{"formula": "double perovskite Br6Cs2NaSc", "xc": "r2SCAN", "calculated density [g/cm3]": 3.95, "energy above the lowest-energy combination of other phases [meV atom⁻¹]": -12, "cohesive energy (E_coh) [eV/atom]": 3.48}
{"formula": "RbNiAlF7", "sg": "P4mm", "xc": "r2SCAN", "calculated density [g/cm3]": 3.78, "cohesive energy (E_coh) [eV/atom]": 4.46, "Fermi-level density of states [per eV per atom]": 0.07}
{"formula": "tetragonal magnesium chloride fluoride", "sg": "P4/nmm", "xc": "rev-vdW-DF2", "calculated density [g/cm3]": 2.85, "energy above the lowest-energy combination of other phases [meV atom⁻¹]": 170}
{"formula": "hexagonal Fe2O5Zn2", "sg": "P6_3/mmc", "xc": "r2SCAN+U", "calculated density [g/cm3]": 5.19, "energy above the lowest-energy combination of other phases [meV atom⁻¹]": 134}